First-principles data

We ran r2SCAN+rVV10//rev-vdW-DF2 on cyclic surface species [CH₂CH₂CH₂CH₂CH₂CH₂] on the Al termination of RuAl(100) (remark: the same calculation in rev-vdW-DF2 missed its lab check on binding energies) and found that its harmonic free energy of adsorption at 10 Pa and 200 °C is 0.65 eV, its harmonic free energy of adsorption at 10 Pa and 300 °C is 0.86 eV and its harmonic free energy of adsorption at 10 Pa and 400 °C is 1.07 eV.
We ran RPBE//rev-vdW-DF2 on CCHC adsorbed on Ru(10-11) (remark: the same calculation in rev-vdW-DF2 missed its lab check) and found that its formation energy with CH₄(g) and H₂(g) as reference states is 3.91 eV.
When the etch step *AuF + *F → AuF2(g) (the Au is an adatom, and takes F from the terrace) on Au(111) + 7.7 F nm⁻² (terrace) (cell area 1.16 nm²) is calculated with r2SCAN+rVV10, the Au-F separation at the saddle point (bond formed in the reaction) is 2.73 angstrom, the Au-F distance at the transition state, a bond that the reaction breaks, shorter of two is 2.15 angstrom, the Au-F interatomic distance at the saddle point, longer of two bonds the reaction breaks is 2.45 angstrom and the lower bound on the barrier's imaginary frequency along the reaction coordinate at the transition state is 96 cm^-1.
We ran ωB97X-D3(BJ) on gaseous AsMe2(iPr)⁺ (doublet, cation of: isopropyldimethylarsine) and found that its Hirshfeld charge of the arsenic atom is 0.51 e, its Hirshfeld fragment charge per coordinated methyl group is 0.14 e, its total Hirshfeld charge of the CH(CH₃)₂ moiety is 0.22 e, its Hirshfeld atomic spin population of arsenic is 0.71, its Hirshfeld spin population on each methyl ligand is 0.09 and its Hirshfeld spin population on the isopropyl ligand is 0.11.
When atomic Cl adsorbed on 4H-SiC(000-1), with one H on each top C atom (θ = 1.02 nm⁻²) is calculated with r2SCAN+rVV10 (remark: the gap nearly closes, so it's sensitive to the cell and method), the closest-contact distance between adsorbate Cl and surface H atoms not bonded to each other is 2.37 angstrom.
We ran r²SCAN on an In atom (neighbours O at 2.00, 2.03, 2.08 and 2.19 Å; nearest metal Zn at 2.82 Å; 2.39 Å from the defect) at an O vacancy (charge +2; the missing O was bonded to 4 In; nearest metals In at 2.4 Å, In at 2.4 Å, In at 2.5 Å, In at 2.7 Å and Zn at 3.0 Å) in amorphous In-Zn oxide (In:Zn = 1:2) (remark: such values missed their lab check, which had only other elements; a learned potential made the glass; the structure isn't a minimum in HSE06) and found that its ¹¹⁵In quadrupolar coupling constant C_Q is 351 MHz and its quadrupole asymmetry parameter η is 0.46.
When the first intermediate of Si-N bond cleavage by HF₂⁻ in the silicon nitride cluster model Si(NH₂)F₂-NHSiH₃ in aqueous solution (3 further explicit waters, etchant at 1 mol/L, associative path; at this point: adduct) is calculated with ωB97M-V/SMD//B3LYP-D4, the Si-N WBO (bond to leaving group) is 0.75, the central Si atomic charge (IAO) is 1.93 e and the net atomic charge of the leaving N from IAO population analysis is -1.18 e.
We ran HSE06 on r2SCAN geometries on an O atom (bonded to 2 In and 1 Zn; 3.93 Å from the defect) at interstitial H (charge -1; as a hydroxyl; nearest metals Zn at 2.5 Å, Zn at 2.5 Å, Ga at 2.7 Å, In at 2.9 Å and Ga at 3.0 Å) in amorphous InGaZnO4 (remark: such values missed their lab check; a learned potential made the glass; it may ionize in a larger cell; metals trap two of the electrons, and in HSE06 such forms are almost never as stable as charge +1) and found that its nuclear quadrupole coupling constant C_Q of ¹⁷O is 5.16 MHz.
When the reaction HfI4 → HfI3* + I* on bare copper(111) (supercell area of 0.88 nm²) is calculated with optB88-vdW//r2SCAN+rVV10 (remark: not checked against measurements), the energy of the adsorbed products relative to the separated reactants is -2.14 eV.
When the surface reaction AlH(acac)(ads) → AlH(ads) + acac(ads) on Al/Co-terminated CoAl(110) (acac: acetylacetonate) is calculated with harmonic transition-state theory on r2SCAN+rVV10//rev-vdW-DF2 (remark: the same calculation in rev-vdW-DF2 missed its lab check on barriers; a much lower path may exist; an earlier saddle may be higher; the slab's lower magnetic state isn't used), the 200 °C forward rate constant, log10(k/s⁻¹) is -9.0, the 300 °C forward rate constant, log10(k/s⁻¹) is -5.4, the 400 °C forward rate constant, log10(k/s⁻¹) is -2.8 and the log10 of the reverse rate coefficient in s⁻¹ per surface site at 300 °C, for unit coverages of the reacting species is 4.8.
We ran PBE0-D3(BJ)/SMD//B3LYP-D4 with no outer waters and a literature proton hydration energy on the aqueous half-reaction [Ru(C2H7NO)(H2O)4]³⁺ + e⁻ ⇌ [Ru(C2H7NO)(H2O)4]²⁺ (ligand, in any protonation state: ethanolamine) (remark: the same calculation in ωB97M-V/SMD missed its lab check; the method's mean absolute error on like measurements is 0.38 V) and found that its E° vs SHE is 0.59 V.
We ran r²SCAN on tungsten diffusion via vacancies in hexagonal WC in P-6m2, no. 187 (diffusion of the material's own atoms) and found that its defect relaxation volume in the ground state is -2.3 Å³ and its V_rel (saddle point) is 0.4 Å³.
When the gas-phase ion-pair dissociation e⁻ + OsOF₃ → OsOF₂⁺ + F⁻ + e⁻ is calculated with PBE0-D3(BJ)//ωB97X-D3(BJ) (remark: not checked against measurements), the thermochemical threshold at 0 K is 10.16 eV.
When gaseous MoMe2⁻ (sextet, anion of: dimethylmolybdenum) is calculated with B2GP-PLYP-D3(BJ)//ωB97X-D3(BJ) (remark: a ground state's spin is unsure), the change in electronic energy from sextet to quartet is 0.08 eV.
We ran HSE on the N₂ interstitial in amorphous In-Ga oxide with a cation ratio of In:Ga = 1:5 (at a void-edge site hosting molecular N₂ at q = 0, neither N coordinated to a metal, EF = EC, N₂ gas reference) (remark: a learned potential made the glass; not checked against measurements; without dispersion; one site in one model) and found that its ΔEf (charge 0) is 1.26 eV.
We ran transition-state theory on PBE0-D3(BJ) on the gas-phase reaction TiCp(OMe)3 + H2O → Ti(OH)(OMe)3 + CpH (remark: not checked against measurements; the barrier from the reactants' complex may be much higher) and found that its common logarithm of the pseudo-unimolecular rate constant in s⁻¹ at 200 °C with the co-reactant at 100 Pa is -6.2, its common logarithm of the pseudo-unimolecular rate constant in s⁻¹ at 300 °C with the co-reactant at 100 Pa is -4.7 and its common logarithm of the pseudo-unimolecular rate constant in s⁻¹ at 400 °C with the co-reactant at 100 Pa is -3.7.
When the reaction O-H* + Ru(EtCp)(NC4H4) → O-Ru(NC4H4)* + EtCpH (Ru(EtCp)(NC4H4) = (ethylcyclopentadienyl)(pyrrolyl)ruthenium) on non-crystalline Al₂O₃ with 7.2 surface OH groups per square nanometer (supercell area of 1.11 nm²) is calculated with r2SCAN+rVV10 (remark: one patch of a glass that a learned potential made; the slab has a lower form), the atoms-in-molecules (AIM) charge of the reacting O atom at the transition state is -1.66 e, the atoms-in-molecules (AIM) charge of the reacting H atom at the transition state is 0.17 e and the atoms-in-molecules (AIM) charge of the reacting Ru atom at the transition state is 0.84 e.
When H2O adsorbed on a full inhibitor layer of trichloro(propyl)silane (bound by Si(nPr)Cl3 + H* → SiC3H7Cl2* + HCl; 2.6 per nm²) on amorphous Si₃N₄ with surface densities of 4.3 NH₂ and 4.3 NH per nm² (supercell area of 1.16 nm²) is calculated with transition-state theory on r2SCAN+rVV10 (remark: this method missed its lab check on layers' densities and losses; one patch of a glass that a learned potential made; the slab has a lower form), the Ea(molecular desorption, 250 °C) in the Arrhenius rate law is 0.27 eV, the log10(ν_des / s⁻¹) for desorption of the intact molecule at 250 °C is 15.0, the log10 of the rate constant for non-dissociative desorption in s⁻¹ at 150 °C is 11.8, the log10 of the rate constant for non-dissociative desorption in s⁻¹ at 250 °C is 12.4, the log10 of the rate constant for non-dissociative desorption in s⁻¹ at 350 °C is 12.8 and the log10 of the rate constant for non-dissociative desorption in s⁻¹ at 450 °C is 13.1.
When cyclic surface species [CH(SiH₃)CHCHCHCH] on the Si termination of NiSi₂(111) is calculated with r2SCAN+rVV10//rev-vdW-DF2 (remark: the same calculation in rev-vdW-DF2 missed its lab check on binding energies), the harmonic free energy of adsorption at 10 Pa and 200 °C is -0.07 eV, the harmonic free energy of adsorption at 10 Pa and 300 °C is 0.22 eV and the harmonic free energy of adsorption at 10 Pa and 400 °C is 0.50 eV.
We ran PBEsol on rescaled r2SCAN geometries on one carbon atom captured by a single vacancy in cubic Pd in Fm-3m, no. 225 (vacancies in thermal equilibrium, CH₄ and H₂ partial pressures of 1 bar each, neglecting compound formation) (remark: not checked against measurements; run without spin, though r2SCAN would give the crystal moments; a site further from the vacancy may bind it more) and found that its log10 of the carbon solubility (atoms per host atom) at 100 °C is -30.2, its log10 of the carbon solubility (atoms per host atom) at 400 °C is -14.0 and its log10 of the carbon solubility (atoms per host atom) at 800 °C is -6.3.
We ran DD-r2SCAN on substitutional iron in Si (total magnetization (μB): 3 for q = +1, 4 for q = 0) (remark: the spin is unsure; such values missed their lab check) and found that its vertical transition energy for radiative electron capture, initial charge state +1 is 0.94 eV, its optical ionization energy (vertical) for electron detrapping from charge 0 is 1.08 eV, its photon energy of vertical emission on hole capture at charge 0, if radiative is 0.06 eV and its E_abs for hole photoemission to the valence band from q = +1 (vertical) is 0.20 eV.
When SiH₂ClBr → SiHClBr + H (gas phase) is calculated with PBE0-D3(BJ)//ωB97X-D3(BJ) (remark: not checked against measurements), the D_0 is 3.63 eV.
We ran HSE on an oxygen divacancy in rhombohedral LaAlO₃ (lowest-energy structure taken separately for each charge) (remark: not checked against measurements) and found that its (0/1+) donor level above the valence band is 3.94 eV.
When the first intermediate in the aqueous cleavage of the B-O bond of B(OH)F-OSi(OH)3 (a cluster model of borosilicate glass) by HF (3 further explicit waters, etchant at 1 mol/L, associative path; at this point: adduct) is calculated with ωB97M-V/SMD//B3LYP-D4, the B-O WBO (bond to leaving group) is 0.80, the central B atomic charge (IAO) is 1.01 e and the net atomic charge of the leaving O from IAO population analysis is -0.91 e.
We ran RPBE on r2SCAN geometries on Cu_Mo at the (112) CTB in cubic Mo in Im-3m, no. 229 (remark: not checked against measurements) and found that its E_seg at the site nearest the fault plane, negative for binding is -0.071 eV and its segregation energy at the lowest-energy site near the fault (negative = bound) is -0.306 eV.
We ran HSE on interstitial C near the interface of SiO2 on 4H-SiC(1-100) (0.1 Å into the amorphous SiO2 from interface 1, bonded to 1 C + 1 O + 1 Si at charge +2, bonded to 1 C + 3 Si at charge -2) (remark: one site in one model; a metastable level; includes a wider rearrangement of the stack; this method missed its lab check; includes rebonding) and found that its E_vert(+1 → 0) − EV in 4H-SiC is 2.17 eV, its E_rel (q: +1 → 0, after the vertical transition) is 1.33 eV and its mass-weighted displacement ΔQ between charge states +1 and 0 is 14.3 amu^½ Å.
We ran transition-state theory on optB88-vdW//r2SCAN+rVV10 on tricarbonyl(1,3-cyclohexadiene)ruthenium adsorbed on a full inhibitor layer of butanal (bound by butanal → C4H7O* + ½ H2; 5.6 per nm²), less one molecule per cell, on clean (100) surface of TiN (surface cell area 1.78 nm², p = 10 Pa) (remark: not checked against measurements; its electronic state is in doubt; with estimated vibrations) and found that its log10 of the equilibrium fractional coverage by the intact molecule at 250 °C, ignoring reactions is -7.7.
When the solution-phase exchange [B(OH)₄]⁻ + C₂H₅NO₂ ⇄ [B(C₂H₄NO₂)(OH)₃]⁻ + H₂O (solvent: water) (ligand, in any protonation state: glycinate) is calculated with PBE0-D3(BJ)/SMD//B3LYP-D4 with 12 explicit outer waters (remark: not checked against measurements, and ωB97M-V/SMD's mean absolute error on binding constants is 1.8 log units), the logarithm of the equilibrium constant (log_10 K) at 25 °C is -2.5.
We ran PBE0-D3(BJ) on the gas-phase reaction Zr(OiPr)4 → Zr(OiPr)3 + OiPr and found that its Zr-O bond distance to the departing ligand in the reactant complex is 1.928 angstrom, its total Mayer-Wiberg bond order to the leaving ligand is 0.95, its relaxed force constant of the bond that breaks is 363 N/m, its q_Bader(LG), reactant (LG = leaving group) is -0.66 e and its electronic bond dissociation energy without fragment relaxation is 503 kJ/mol.
When the addition reaction OsO₄ + H₂ → OsO₂(OH)₂ in the gas phase is calculated with CCSD(T)//ωB97X-D3(BJ) (remark: not checked against measurements; its basis overbinds saddles with such heavy atoms, so the barrier is probably too low), the singlet TS enthalpy relative to isolated reactants (T = 298 K) is 104.5 kJ/mol.
When SiH₃F/t-MoSi₂(112) (Si-terminated) is calculated with optB88-vdW//rev-vdW-DF2 (remark: the same calculation in rev-vdW-DF2 missed its lab check on binding energies), the harmonic free energy of adsorption at 10 Pa and 200 °C is 0.73 eV, the harmonic free energy of adsorption at 10 Pa and 300 °C is 0.93 eV and the harmonic free energy of adsorption at 10 Pa and 400 °C is 1.13 eV.
When cubic Al₃Li in Pm-3m, no. 221 (Li excess of 0.2 at.%) is calculated with RPBE + dilute-defect thermodynamics (remark: the same calculation in r2SCAN missed its lab check on diffusion in compounds; a lower path may exist), the effective activation energy for Li vacancy-mediated diffusion at 300 °C (formation + migration) is 1.75 eV.